Relaxed structures from a DFT study of an adlayer of Cp on Ir(100)

They can include metastable forms and reference structures, such as a clean host or a free molecule. Learned potentials proposed many of the starting structures, and made any amorphous part.

A slab (C40H40Ir125), relaxed in rev-vdW-DF2 with the first 75 atoms held:
205
Lattice="13.643 0 0 0 13.643 0 0 0 27.5" pbc="T T F"
Ir 0 0 6
Ir 2.729 0 6
Ir 5.457 0 6
Ir 8.186 0 6
Ir 10.914 0 6
Ir 0 2.729 6
Ir 2.729 2.729 6
Ir 5.457 2.729 6
Ir 8.186 2.729 6
Ir 10.914 2.729 6
Ir 0 5.457 6
Ir 2.729 5.457 6
Ir 5.457 5.457 6
Ir 8.186 5.457 6
Ir 10.914 5.457 6
Ir 0 8.186 6
Ir 2.729 8.186 6
Ir 5.457 8.186 6
Ir 8.186 8.186 6
Ir 10.914 8.186 6
Ir 0 10.914 6
Ir 2.729 10.914 6
Ir 5.457 10.914 6
Ir 8.186 10.914 6
Ir 10.914 10.914 6
Ir 1.364 1.364 7.929
Ir 4.093 1.364 7.929
Ir 6.822 1.364 7.929
Ir 9.55 1.364 7.929
Ir 12.279 1.364 7.929
Ir 1.364 4.093 7.929
Ir 4.093 4.093 7.929
Ir 6.822 4.093 7.929
Ir 9.55 4.093 7.929
Ir 12.279 4.093 7.929
Ir 1.364 6.822 7.929
Ir 4.093 6.822 7.929
Ir 6.822 6.822 7.929
Ir 9.55 6.822 7.929
Ir 12.279 6.822 7.929
Ir 1.364 9.55 7.929
Ir 4.093 9.55 7.929
Ir 6.822 9.55 7.929
Ir 9.55 9.55 7.929
Ir 12.279 9.55 7.929
Ir 1.364 12.279 7.929
Ir 4.093 12.279 7.929
Ir 6.822 12.279 7.929
Ir 9.55 12.279 7.929
Ir 12.279 12.279 7.929
Ir 0 0 9.859
Ir 2.729 0 9.859
Ir 5.457 0 9.859
Ir 8.186 0 9.859
Ir 10.914 0 9.859
Ir 0 2.729 9.859
Ir 2.729 2.729 9.859
Ir 5.457 2.729 9.859
Ir 8.186 2.729 9.859
Ir 10.914 2.729 9.859
Ir 0 5.457 9.859
Ir 2.729 5.457 9.859
Ir 5.457 5.457 9.859
Ir 8.186 5.457 9.859
Ir 10.914 5.457 9.859
Ir 0 8.186 9.859
Ir 2.729 8.186 9.859
Ir 5.457 8.186 9.859
Ir 8.186 8.186 9.859
Ir 10.914 8.186 9.859
Ir 0 10.914 9.859
Ir 2.729 10.914 9.859
Ir 5.457 10.914 9.859
Ir 8.186 10.914 9.859
Ir 10.914 10.914 9.859
Ir 1.386 1.393 11.779
Ir 4.103 1.385 11.829
Ir 6.819 1.384 11.832
Ir 9.551 1.356 11.843
Ir 12.255 1.358 11.815
Ir 12.28 4.046 11.842
Ir 1.373 4.074 11.835
Ir 4.074 4.087 11.818
Ir 6.826 4.068 11.812
Ir 9.555 4.064 11.801
Ir 1.364 6.835 11.831
Ir 4.067 6.842 11.797
Ir 6.83 6.824 11.789
Ir 9.545 6.844 11.812
Ir 12.297 6.827 11.793
Ir 1.357 9.533 11.788
Ir 6.848 9.536 11.794
Ir 12.279 9.531 11.816
Ir 4.077 9.555 11.777
Ir 1.375 12.286 11.769
Ir 4.08 12.3 11.793
Ir 6.815 12.286 11.765
Ir 9.548 12.253 11.806
Ir 12.281 12.254 11.792
Ir 9.542 9.525 11.856
Ir 2.699 0.029 13.633
Ir 10.882 5.446 13.613
Ir 0.025 5.458 13.65
Ir 8.198 5.454 13.573
Ir 5.467 8.211 13.559
Ir 5.461 10.915 13.586
Ir 13.631 10.931 13.593
Ir 2.78 10.952 13.641
Ir 0.019 13.634 13.575
Ir 8.146 13.575 13.63
Ir 5.41 0.042 13.729
Ir 10.906 2.699 13.734
Ir 13.635 2.668 13.682
Ir 5.432 2.776 13.682
Ir 2.741 5.482 13.654
Ir 5.511 5.535 13.694
Ir 10.944 8.149 13.669
Ir 8.145 10.91 13.656
Ir 10.919 10.902 13.684
Ir 10.901 13.593 13.651
Ir 8.161 2.778 13.765
Ir 2.822 8.203 13.757
Ir 8.187 8.167 13.788
Ir 13.625 8.221 13.932
Ir 2.727 2.803 14.156
H 9.123 0.874 15.536
C 1.418 10.756 15.465
C 1.997 0.194 15.638
C 0.505 0.323 15.585
C 9.199 1.946 15.572
C 12.155 5.141 15.634
C 3.436 5.328 15.65
C 10.982 5.997 15.636
C 11.44 7.403 15.622
C 0.717 9.456 15.589
C 5.833 11.335 15.612
C 7.324 11.449 15.585
C 7.64 12.904 15.616
C 0.187 1.789 15.659
C 5.1 3.535 15.661
C 5.772 4.849 15.741
C 4.798 5.9 15.726
C 13.361 5.926 15.683
H 7.591 6.677 15.686
C 12.922 7.343 15.734
C 1.788 8.43 15.736
C 2.858 10.526 15.667
C 5.291 12.705 15.725
C 6.368 13.637 15.74
H 11.916 13.55 15.718
C 3.643 3.851 15.772
H 5.775 8.67 15.815
C 3.071 9.068 15.764
H 12.316 11.01 15.767
C 11.27 11.373 15.768
C 2.534 1.526 15.927
C 1.44 2.484 15.931
H 12.156 4.086 15.855
H 0.974 11.623 15.95
C 10.498 2.501 15.95
C 8.166 2.825 16.03
C 7.808 7.723 15.984
C 11.162 12.827 16.034
H 6.78 4.972 16.123
H 10.046 5.697 16.092
H 5.008 6.886 16.131
H 6.295 0.968 16.213
H 11.272 1.793 16.243
H 1.622 7.479 16.232
H 5.398 10.564 16.246
H 4.325 12.925 16.17
H 2.398 13.013 16.237
H 12.969 2.089 16.257
H 7.164 2.49 16.254
H 0.564 5.584 16.289
H 2.682 5.761 16.324
H 10.95 8.114 16.288
H 3.911 8.646 16.315
H 13.564 9.52 16.336
H 7.876 10.797 16.269
H 3.435 11.207 16.291
H 8.454 13.169 16.289
H 13.596 13.308 16.268
H 5.424 2.757 16.368
H 3.446 1.601 16.52
H 1.403 3.409 16.504
C 6.628 8.458 16.464
H 13.293 7.86 16.622
H 3.243 3.492 16.726
C 10.438 10.749 16.791
C 10.161 3.559 16.907
C 8.817 3.796 16.898
H 10.223 9.689 16.873
C 8.704 7.741 17.164
C 10.38 12.999 17.177
H 9.619 7.174 17.276
H 10.874 4.076 17.546
H 8.304 4.544 17.503
C 9.94 11.721 17.633
H 10.166 0.305 17.671
C 6.817 8.903 17.741
C 8.107 8.424 18.187
H 6.128 9.51 18.329
H 9.297 11.545 18.496
H 8.514 8.549 19.191

A slab (C40H40Ir125), relaxed in rev-vdW-DF2 with the first 75 atoms held:
205
Lattice="13.643 0 0 0 13.643 0 0 0 27.5" pbc="T T F"
Ir 0 0 6
Ir 2.729 0 6
Ir 5.457 0 6
Ir 8.186 0 6
Ir 10.914 0 6
Ir 0 2.729 6
Ir 2.729 2.729 6
Ir 5.457 2.729 6
Ir 8.186 2.729 6
Ir 10.914 2.729 6
Ir 0 5.457 6
Ir 2.729 5.457 6
Ir 5.457 5.457 6
Ir 8.186 5.457 6
Ir 10.914 5.457 6
Ir 0 8.186 6
Ir 2.729 8.186 6
Ir 5.457 8.186 6
Ir 8.186 8.186 6
Ir 10.914 8.186 6
Ir 0 10.914 6
Ir 2.729 10.914 6
Ir 5.457 10.914 6
Ir 8.186 10.914 6
Ir 10.914 10.914 6
Ir 1.364 1.364 7.929
Ir 4.093 1.364 7.929
Ir 6.822 1.364 7.929
Ir 9.55 1.364 7.929
Ir 12.279 1.364 7.929
Ir 1.364 4.093 7.929
Ir 4.093 4.093 7.929
Ir 6.822 4.093 7.929
Ir 9.55 4.093 7.929
Ir 12.279 4.093 7.929
Ir 1.364 6.822 7.929
Ir 4.093 6.822 7.929
Ir 6.822 6.822 7.929
Ir 9.55 6.822 7.929
Ir 12.279 6.822 7.929
Ir 1.364 9.55 7.929
Ir 4.093 9.55 7.929
Ir 6.822 9.55 7.929
Ir 9.55 9.55 7.929
Ir 12.279 9.55 7.929
Ir 1.364 12.279 7.929
Ir 4.093 12.279 7.929
Ir 6.822 12.279 7.929
Ir 9.55 12.279 7.929
Ir 12.279 12.279 7.929
Ir 0 0 9.859
Ir 2.729 0 9.859
Ir 5.457 0 9.859
Ir 8.186 0 9.859
Ir 10.914 0 9.859
Ir 0 2.729 9.859
Ir 2.729 2.729 9.859
Ir 5.457 2.729 9.859
Ir 8.186 2.729 9.859
Ir 10.914 2.729 9.859
Ir 0 5.457 9.859
Ir 2.729 5.457 9.859
Ir 5.457 5.457 9.859
Ir 8.186 5.457 9.859
Ir 10.914 5.457 9.859
Ir 0 8.186 9.859
Ir 2.729 8.186 9.859
Ir 5.457 8.186 9.859
Ir 8.186 8.186 9.859
Ir 10.914 8.186 9.859
Ir 0 10.914 9.859
Ir 2.729 10.914 9.859
Ir 5.457 10.914 9.859
Ir 8.186 10.914 9.859
Ir 10.914 10.914 9.859
Ir 1.381 1.359 11.813
Ir 6.797 1.375 11.834
Ir 9.57 1.38 11.798
Ir 12.298 1.36 11.802
Ir 1.365 4.096 11.788
Ir 4.106 4.08 11.767
Ir 6.817 4.093 11.8
Ir 9.568 4.104 11.797
Ir 12.271 4.112 11.794
Ir 1.341 6.814 11.809
Ir 4.103 6.848 11.814
Ir 6.806 6.839 11.826
Ir 9.554 6.816 11.807
Ir 12.264 6.818 11.836
Ir 1.351 9.531 11.774
Ir 4.094 9.55 11.823
Ir 6.812 9.538 11.824
Ir 9.54 9.555 11.813
Ir 12.249 9.557 11.826
Ir 1.362 12.28 11.805
Ir 4.081 12.296 11.835
Ir 6.815 12.295 11.812
Ir 9.553 12.282 11.769
Ir 12.283 12.282 11.809
Ir 4.099 1.341 11.863
Ir 8.231 0.013 13.64
Ir 10.916 0.024 13.619
Ir 0.051 2.732 13.633
Ir 8.212 2.736 13.607
Ir 2.741 2.774 13.65
Ir 8.195 5.437 13.628
Ir 2.77 5.454 13.623
Ir 5.445 5.468 13.604
Ir 2.679 8.184 13.64
Ir 0.021 10.907 13.625
Ir 5.461 10.924 13.609
Ir 5.514 2.717 13.741
Ir 10.894 2.712 13.651
Ir 0.068 5.448 13.705
Ir 13.597 8.149 13.709
Ir 8.134 8.23 13.702
Ir 10.856 8.171 13.668
Ir 2.705 10.869 13.669
Ir 10.912 10.897 13.71
Ir 8.186 10.966 13.656
Ir 0.007 13.588 13.669
Ir 2.712 13.597 13.731
Ir 5.499 13.602 13.739
Ir 5.405 8.225 13.777
Ir 10.872 5.465 13.924
H 13.541 1.017 15.458
C 12.26 2.877 15.519
H 2.386 1.23 15.643
C 3.17 3.501 15.639
C 11.477 4.12 15.613
C 3.456 4.969 15.586
C 4.951 5.112 15.608
C 10.156 7.739 15.65
C 2.073 8.668 15.629
C 2.026 10.173 15.615
C 0.577 10.538 15.633
C 8.753 11.63 15.636
C 8.945 13.119 15.591
C 10.412 13.383 15.639
C 4.462 2.815 15.743
C 0.047 3.216 15.659
C 5.524 3.768 15.729
C 0.165 4.685 15.707
C 12.469 5.229 15.69
C 8.557 5.894 15.656
C 10.002 6.251 15.706
C 7.85 7.164 15.719
C 0.682 8.176 15.742
C 8.774 8.26 15.744
C 13.444 9.304 15.727
H 4.314 9.371 15.731
C 10.11 11.033 15.736
C 11.079 12.08 15.705
C 1.97 0.222 15.844
H 4.46 0.217 15.765
C 0.497 0.194 15.887
C 5.491 13.479 15.904
H 11.899 1.984 16.029
H 6.822 7.224 16.039
C 5.121 8.675 15.99
H 12.103 11.961 16.036
H 12.416 9.292 16.077
H 6.712 10.218 16.091
H 6.508 3.607 16.168
H 5.39 5.905 16.216
H 12.28 6.174 16.191
H 8.528 9.196 16.223
H 0.282 11.395 16.235
H 8.318 0.065 16.263
H 10.771 0.561 16.269
H 4.536 1.863 16.251
H 0.668 2.59 16.301
H 2.388 3.173 16.328
H 10.623 4.058 16.288
H 8.208 5.064 16.284
H 0.953 5.163 16.29
H 2.888 5.608 16.276
H 0.454 7.246 16.262
H 2.787 8.209 16.306
H 10.304 10.103 16.263
H 7.991 11.303 16.347
H 4.72 11.406 16.324
H 10.894 8.148 16.359
H 2.656 10.693 16.351
H 6.682 1.677 16.539
H 10.494 5.837 16.59
C 6.22 9.419 16.622
C 5.368 12.216 16.646
C 6.312 0.69 16.795
H 3.9 7.018 17.023
C 4.727 7.715 17.058
C 0.11 13.313 17.137
C 2.396 13.27 17.095
H 3.421 13.129 17.425
H 12.737 13.256 17.525
C 6.592 0.003 17.942
C 6.452 8.971 17.886
C 6.006 12.327 17.852
C 1.277 12.973 17.863
C 5.513 7.904 18.16
H 7.204 9.345 18.583
H 6.029 11.568 18.632
H 7.175 0.377 18.784
H 1.295 12.569 18.875
H 5.426 7.361 19.102

A slab (C45H45Ir125), relaxed in rev-vdW-DF2 with the first 75 atoms held:
215
Lattice="13.643 0 0 0 13.643 0 0 0 27.5" pbc="T T F"
Ir 0 0 6
Ir 2.729 0 6
Ir 5.457 0 6
Ir 8.186 0 6
Ir 10.914 0 6
Ir 0 2.729 6
Ir 2.729 2.729 6
Ir 5.457 2.729 6
Ir 8.186 2.729 6
Ir 10.914 2.729 6
Ir 0 5.457 6
Ir 2.729 5.457 6
Ir 5.457 5.457 6
Ir 8.186 5.457 6
Ir 10.914 5.457 6
Ir 0 8.186 6
Ir 2.729 8.186 6
Ir 5.457 8.186 6
Ir 8.186 8.186 6
Ir 10.914 8.186 6
Ir 0 10.914 6
Ir 2.729 10.914 6
Ir 5.457 10.914 6
Ir 8.186 10.914 6
Ir 10.914 10.914 6
Ir 1.364 1.364 7.929
Ir 4.093 1.364 7.929
Ir 6.822 1.364 7.929
Ir 9.55 1.364 7.929
Ir 12.279 1.364 7.929
Ir 1.364 4.093 7.929
Ir 4.093 4.093 7.929
Ir 6.822 4.093 7.929
Ir 9.55 4.093 7.929
Ir 12.279 4.093 7.929
Ir 1.364 6.822 7.929
Ir 4.093 6.822 7.929
Ir 6.822 6.822 7.929
Ir 9.55 6.822 7.929
Ir 12.279 6.822 7.929
Ir 1.364 9.55 7.929
Ir 4.093 9.55 7.929
Ir 6.822 9.55 7.929
Ir 9.55 9.55 7.929
Ir 12.279 9.55 7.929
Ir 1.364 12.279 7.929
Ir 4.093 12.279 7.929
Ir 6.822 12.279 7.929
Ir 9.55 12.279 7.929
Ir 12.279 12.279 7.929
Ir 0 0 9.859
Ir 2.729 0 9.859
Ir 5.457 0 9.859
Ir 8.186 0 9.859
Ir 10.914 0 9.859
Ir 0 2.729 9.859
Ir 2.729 2.729 9.859
Ir 5.457 2.729 9.859
Ir 8.186 2.729 9.859
Ir 10.914 2.729 9.859
Ir 0 5.457 9.859
Ir 2.729 5.457 9.859
Ir 5.457 5.457 9.859
Ir 8.186 5.457 9.859
Ir 10.914 5.457 9.859
Ir 0 8.186 9.859
Ir 2.729 8.186 9.859
Ir 5.457 8.186 9.859
Ir 8.186 8.186 9.859
Ir 10.914 8.186 9.859
Ir 0 10.914 9.859
Ir 2.729 10.914 9.859
Ir 5.457 10.914 9.859
Ir 8.186 10.914 9.859
Ir 10.914 10.914 9.859
Ir 4.067 1.349 11.825
Ir 12.244 1.338 11.845
Ir 1.336 1.359 11.818
Ir 6.786 1.351 11.807
Ir 9.537 1.356 11.767
Ir 1.333 4.094 11.805
Ir 4.104 4.094 11.758
Ir 6.814 4.106 11.775
Ir 9.557 4.104 11.782
Ir 1.369 6.815 11.81
Ir 9.569 6.809 11.767
Ir 12.278 6.789 11.805
Ir 4.099 6.876 11.831
Ir 6.799 6.858 11.803
Ir 1.377 9.531 11.764
Ir 12.283 9.518 11.762
Ir 9.562 9.561 11.793
Ir 1.355 12.303 11.8
Ir 4.085 12.286 11.838
Ir 6.837 12.281 11.843
Ir 9.563 12.294 11.815
Ir 12.276 12.303 11.809
Ir 12.225 4.117 11.871
Ir 4.121 9.567 11.861
Ir 6.817 9.594 11.861
Ir 10.831 2.68 13.638
Ir 2.715 2.772 13.613
Ir 8.136 2.796 13.618
Ir 2.772 5.438 13.612
Ir 5.455 5.476 13.6
Ir 8.219 5.481 13.595
Ir 10.898 8.107 13.632
Ir 8.212 8.156 13.579
Ir 13.614 8.18 13.614
Ir 0.013 10.878 13.589
Ir 2.676 10.911 13.634
Ir 10.991 10.852 13.594
Ir 5.492 0.001 13.685
Ir 8.201 0.038 13.663
Ir 5.429 2.717 13.691
Ir 13.615 2.739 13.665
Ir 0.078 5.462 13.691
Ir 2.737 8.173 13.727
Ir 5.496 10.955 13.739
Ir 2.668 13.622 13.703
Ir 13.586 13.614 13.702
Ir 5.508 8.192 13.788
Ir 8.284 10.925 13.809
Ir 10.821 0.032 14.207
Ir 11.062 5.295 14.158
H 4.428 0.111 15.53
H 13.633 1.073 15.491
C 8.673 7.457 15.493
H 3.904 11.473 15.527
H 2.414 1.251 15.602
C 7.752 1.906 15.639
C 9.992 2.636 15.599
C 3.233 3.4 15.596
C 3.427 4.889 15.556
C 4.897 5.123 15.593
C 8.48 6 15.624
C 10.134 7.722 15.597
C 0.205 8.739 15.626
H 4.981 9.311 15.609
C 0.387 10.228 15.58
C 10.89 10.329 15.615
C 1.848 10.495 15.603
C 8.548 0.72 15.683
C 4.566 2.788 15.714
C 8.579 3.056 15.659
C 12.991 3.097 15.711
C 5.539 3.833 15.704
C 12.364 4.488 15.692
C 1.549 8.15 15.71
C 2.52 9.199 15.709
C 9.412 10.307 15.708
C 11.302 11.685 15.67
C 0.546 0.173 15.85
C 9.991 1.178 15.779
C 8.923 11.636 15.766
C 5.312 13.108 15.787
C 2.011 0.254 15.858
H 6.712 1.88 15.909
C 13.572 5.369 15.867
C 10.783 6.482 15.928
H 11.567 9.559 15.949
C 4.922 11.693 15.878
C 10.15 12.502 15.881
H 12.317 2.278 15.98
C 9.8 5.457 15.984
H 12.289 12.012 15.95
H 6.524 3.761 16.136
H 8.242 3.963 16.128
H 1.728 7.162 16.123
C 5.521 8.464 16.075
H 4.696 1.847 16.245
H 7.597 5.69 16.2
H 5.307 5.946 16.18
H 13.393 6.399 16.173
H 8.004 8.015 16.157
H 8.878 9.494 16.159
H 2.463 3.033 16.269
H 10.683 3.14 16.266
H 2.831 5.482 16.253
H 13.057 8.321 16.26
H 10.408 8.476 16.322
H 3.446 9.115 16.259
H 13.449 10.807 16.301
H 2.17 11.306 16.257
H 8.036 11.854 16.364
H 8.179 13.607 16.369
H 7.229 9.818 16.515
H 11.761 4.554 16.619
H 11.656 6.508 16.573
H 10.53 0.955 16.711
C 0.412 3.277 16.719
H 9.912 4.634 16.674
C 0.746 4.589 16.803
H 3.828 7.152 16.844
H 10.173 13.012 16.844
C 6.623 8.995 16.867
C 4.774 7.645 17.037
C 5.941 13.424 17.042
C 0.145 13.265 17.094
C 2.432 13.346 17.121
C 5.236 11.258 17.203
H 0.816 2.462 17.322
H 6.312 0.749 17.368
H 1.453 5.015 17.515
H 12.766 13.17 17.459
H 3.452 13.276 17.489
H 4.888 10.345 17.677
C 5.877 12.307 17.881
C 1.298 12.991 17.856
C 6.592 8.478 18.144
C 5.436 7.631 18.246
H 6.205 12.281 18.92
H 1.306 12.592 18.871
H 7.271 8.732 18.958
H 5.114 7.098 19.141

A slab (C45H45Ir125), relaxed in rev-vdW-DF2 with the first 75 atoms held:
215
Lattice="13.643 0 0 0 13.643 0 0 0 27.5" pbc="T T F"
Ir 0 0 6
Ir 2.729 0 6
Ir 5.457 0 6
Ir 8.186 0 6
Ir 10.914 0 6
Ir 0 2.729 6
Ir 2.729 2.729 6
Ir 5.457 2.729 6
Ir 8.186 2.729 6
Ir 10.914 2.729 6
Ir 0 5.457 6
Ir 2.729 5.457 6
Ir 5.457 5.457 6
Ir 8.186 5.457 6
Ir 10.914 5.457 6
Ir 0 8.186 6
Ir 2.729 8.186 6
Ir 5.457 8.186 6
Ir 8.186 8.186 6
Ir 10.914 8.186 6
Ir 0 10.914 6
Ir 2.729 10.914 6
Ir 5.457 10.914 6
Ir 8.186 10.914 6
Ir 10.914 10.914 6
Ir 1.364 1.364 7.929
Ir 4.093 1.364 7.929
Ir 6.822 1.364 7.929
Ir 9.55 1.364 7.929
Ir 12.279 1.364 7.929
Ir 1.364 4.093 7.929
Ir 4.093 4.093 7.929
Ir 6.822 4.093 7.929
Ir 9.55 4.093 7.929
Ir 12.279 4.093 7.929
Ir 1.364 6.822 7.929
Ir 4.093 6.822 7.929
Ir 6.822 6.822 7.929
Ir 9.55 6.822 7.929
Ir 12.279 6.822 7.929
Ir 1.364 9.55 7.929
Ir 4.093 9.55 7.929
Ir 6.822 9.55 7.929
Ir 9.55 9.55 7.929
Ir 12.279 9.55 7.929
Ir 1.364 12.279 7.929
Ir 4.093 12.279 7.929
Ir 6.822 12.279 7.929
Ir 9.55 12.279 7.929
Ir 12.279 12.279 7.929
Ir 0 0 9.859
Ir 2.729 0 9.859
Ir 5.457 0 9.859
Ir 8.186 0 9.859
Ir 10.914 0 9.859
Ir 0 2.729 9.859
Ir 2.729 2.729 9.859
Ir 5.457 2.729 9.859
Ir 8.186 2.729 9.859
Ir 10.914 2.729 9.859
Ir 0 5.457 9.859
Ir 2.729 5.457 9.859
Ir 5.457 5.457 9.859
Ir 8.186 5.457 9.859
Ir 10.914 5.457 9.859
Ir 0 8.186 9.859
Ir 2.729 8.186 9.859
Ir 5.457 8.186 9.859
Ir 8.186 8.186 9.859
Ir 10.914 8.186 9.859
Ir 0 10.914 9.859
Ir 2.729 10.914 9.859
Ir 5.457 10.914 9.859
Ir 8.186 10.914 9.859
Ir 10.914 10.914 9.859
Ir 4.082 1.341 11.826
Ir 1.355 1.374 11.813
Ir 6.796 1.363 11.813
Ir 9.549 1.359 11.771
Ir 12.283 1.378 11.813
Ir 1.355 4.108 11.815
Ir 4.115 4.09 11.761
Ir 6.832 4.095 11.784
Ir 9.563 4.097 11.784
Ir 1.374 6.823 11.824
Ir 6.799 6.841 11.803
Ir 9.573 6.802 11.775
Ir 12.288 6.819 11.82
Ir 4.101 6.859 11.831
Ir 1.354 9.535 11.774
Ir 9.55 9.548 11.82
Ir 12.25 9.54 11.808
Ir 1.349 12.3 11.788
Ir 4.085 12.276 11.837
Ir 6.823 12.27 11.829
Ir 9.551 12.264 11.805
Ir 12.269 12.295 11.803
Ir 12.251 4.149 11.865
Ir 4.104 9.552 11.853
Ir 6.8 9.571 11.865
Ir 10.876 2.695 13.636
Ir 2.748 2.767 13.613
Ir 8.202 2.764 13.615
Ir 2.798 5.43 13.649
Ir 5.468 5.451 13.599
Ir 8.226 5.456 13.603
Ir 8.197 8.125 13.593
Ir 2.66 10.917 13.63
Ir 13.609 10.908 13.593
Ir 10.897 0.032 13.651
Ir 5.485 2.695 13.72
Ir 0.004 2.765 13.661
Ir 0.082 5.482 13.696
Ir 10.877 8.115 13.654
Ir 2.725 8.196 13.691
Ir 13.586 8.184 13.686
Ir 5.475 10.926 13.74
Ir 8.195 10.935 13.724
Ir 10.924 10.974 13.669
Ir 2.685 13.623 13.695
Ir 5.487 13.629 13.693
Ir 8.184 13.62 13.661
Ir 13.621 13.624 13.668
Ir 5.479 8.171 13.787
Ir 11.078 5.301 14.178
H 0.046 1.13 15.419
H 11.134 9.945 15.444
H 4.39 13.639 15.408
C 8.657 7.43 15.531
H 8.607 9.673 15.505
H 3.892 11.38 15.473
C 10.293 0.663 15.624
H 2.448 1.245 15.629
C 8.021 1.341 15.63
C 10.229 2.166 15.614
C 8.796 2.554 15.63
C 3.327 3.314 15.595
C 3.576 4.787 15.555
C 5.063 4.974 15.601
C 8.481 5.952 15.632
C 10.112 7.737 15.648
C 2.329 9.225 15.627
C 0.241 10.375 15.608
C 1.714 10.559 15.58
C 8.883 0.195 15.666
C 4.633 2.654 15.74
C 13.09 3.124 15.72
C 5.66 3.643 15.735
C 12.38 4.474 15.712
C 1.27 8.241 15.69
C 13.623 8.911 15.694
H 4.887 9.283 15.693
C 0.552 0.2 15.778
C 2.017 0.252 15.839
C 9.025 10.648 15.82
C 10.489 10.788 15.81
C 5.27 13.023 15.798
H 6.976 1.313 15.888
C 13.546 5.412 15.868
C 4.895 11.609 15.879
H 12.477 2.272 16.017
C 9.806 5.413 15.967
C 10.765 6.48 15.98
C 5.335 8.335 16.036
H 1.435 7.244 16.082
H 4.72 1.691 16.233
H 8.463 3.408 16.216
H 6.643 3.502 16.171
H 7.617 5.6 16.21
H 5.465 5.783 16.214
H 13.316 6.431 16.174
H 7.988 7.966 16.207
H 3.219 9.097 16.233
H 13.307 11.058 16.229
H 2.111 11.343 16.226
H 8.584 12.95 16.21
H 10.998 0.195 16.319
H 10.849 2.685 16.346
H 2.535 2.991 16.266
H 3.005 5.37 16.279
H 12.78 8.527 16.277
H 10.364 8.579 16.298
H 3.502 7.095 16.525
H 9.92 4.527 16.582
H 11.763 4.497 16.631
H 11.632 6.492 16.632
C 0.524 3.359 16.703
H 7.154 9.433 16.75
C 0.796 4.685 16.777
C 4.437 7.514 16.871
C 6.426 8.664 16.955
C 0.091 13.301 17
C 8.591 11.156 17.087
C 10.864 11.338 17.061
C 2.376 13.332 17.118
C 5.773 13.38 17.089
C 5.106 11.197 17.236
H 0.961 2.563 17.309
H 12.692 13.217 17.296
H 6.123 0.709 17.429
H 7.563 11.222 17.424
H 11.879 11.463 17.421
H 1.497 5.157 17.466
H 3.379 13.247 17.526
H 4.798 10.256 17.682
C 9.708 11.537 17.836
C 1.205 13.009 17.811
C 5.636 12.278 17.948
C 4.978 7.345 18.118
C 6.226 8.069 18.174
H 1.165 12.614 18.827
H 4.536 6.774 18.936
H 9.687 11.912 18.859
H 5.867 12.282 19.014
H 6.853 8.194 19.057

A slab (Ir125), relaxed in rev-vdW-DF2 with the first 75 atoms held:
125
Lattice="13.643 0 0 0 13.643 0 0 0 27.5" pbc="T T F"
Ir 0 0 6
Ir 2.729 0 6
Ir 5.457 0 6
Ir 8.186 0 6
Ir 10.914 0 6
Ir 0 2.729 6
Ir 2.729 2.729 6
Ir 5.457 2.729 6
Ir 8.186 2.729 6
Ir 10.914 2.729 6
Ir 0 5.457 6
Ir 2.729 5.457 6
Ir 5.457 5.457 6
Ir 8.186 5.457 6
Ir 10.914 5.457 6
Ir 0 8.186 6
Ir 2.729 8.186 6
Ir 5.457 8.186 6
Ir 8.186 8.186 6
Ir 10.914 8.186 6
Ir 0 10.914 6
Ir 2.729 10.914 6
Ir 5.457 10.914 6
Ir 8.186 10.914 6
Ir 10.914 10.914 6
Ir 1.364 1.364 7.929
Ir 4.093 1.364 7.929
Ir 6.822 1.364 7.929
Ir 9.55 1.364 7.929
Ir 12.279 1.364 7.929
Ir 1.364 4.093 7.929
Ir 4.093 4.093 7.929
Ir 6.822 4.093 7.929
Ir 9.55 4.093 7.929
Ir 12.279 4.093 7.929
Ir 1.364 6.822 7.929
Ir 4.093 6.822 7.929
Ir 6.822 6.822 7.929
Ir 9.55 6.822 7.929
Ir 12.279 6.822 7.929
Ir 1.364 9.55 7.929
Ir 4.093 9.55 7.929
Ir 6.822 9.55 7.929
Ir 9.55 9.55 7.929
Ir 12.279 9.55 7.929
Ir 1.364 12.279 7.929
Ir 4.093 12.279 7.929
Ir 6.822 12.279 7.929
Ir 9.55 12.279 7.929
Ir 12.279 12.279 7.929
Ir 0 0 9.859
Ir 2.729 0 9.859
Ir 5.457 0 9.859
Ir 8.186 0 9.859
Ir 10.914 0 9.859
Ir 0 2.729 9.859
Ir 2.729 2.729 9.859
Ir 5.457 2.729 9.859
Ir 8.186 2.729 9.859
Ir 10.914 2.729 9.859
Ir 0 5.457 9.859
Ir 2.729 5.457 9.859
Ir 5.457 5.457 9.859
Ir 8.186 5.457 9.859
Ir 10.914 5.457 9.859
Ir 0 8.186 9.859
Ir 2.729 8.186 9.859
Ir 5.457 8.186 9.859
Ir 8.186 8.186 9.859
Ir 10.914 8.186 9.859
Ir 0 10.914 9.859
Ir 2.729 10.914 9.859
Ir 5.457 10.914 9.859
Ir 8.186 10.914 9.859
Ir 10.914 10.914 9.859
Ir 1.364 1.364 11.812
Ir 4.093 1.364 11.812
Ir 6.822 1.364 11.812
Ir 9.55 1.364 11.813
Ir 12.279 1.364 11.813
Ir 1.364 4.093 11.813
Ir 4.093 4.093 11.813
Ir 6.822 4.093 11.813
Ir 9.55 4.093 11.813
Ir 12.279 4.093 11.813
Ir 1.364 6.822 11.813
Ir 4.093 6.822 11.813
Ir 6.822 6.822 11.812
Ir 9.55 6.822 11.813
Ir 12.279 6.822 11.813
Ir 1.364 9.55 11.812
Ir 4.093 9.55 11.812
Ir 6.821 9.55 11.812
Ir 9.55 9.55 11.813
Ir 12.279 9.55 11.813
Ir 1.364 12.279 11.812
Ir 4.093 12.279 11.812
Ir 6.822 12.279 11.812
Ir 9.55 12.279 11.813
Ir 12.279 12.279 11.813
Ir 0 0 13.631
Ir 2.729 0 13.631
Ir 5.457 0 13.63
Ir 8.185 0 13.631
Ir 10.914 0 13.631
Ir 0 2.729 13.631
Ir 2.729 2.728 13.631
Ir 5.457 2.728 13.631
Ir 8.186 2.729 13.631
Ir 10.914 2.729 13.631
Ir 0 5.457 13.631
Ir 2.729 5.457 13.631
Ir 5.457 5.457 13.631
Ir 8.186 5.457 13.631
Ir 10.915 5.457 13.631
Ir 0 8.186 13.631
Ir 2.728 8.186 13.631
Ir 5.457 8.186 13.631
Ir 8.186 8.186 13.631
Ir 10.914 8.186 13.631
Ir 0 10.914 13.631
Ir 2.728 10.914 13.631
Ir 5.457 10.915 13.631
Ir 8.186 10.914 13.631
Ir 10.914 10.914 13.631
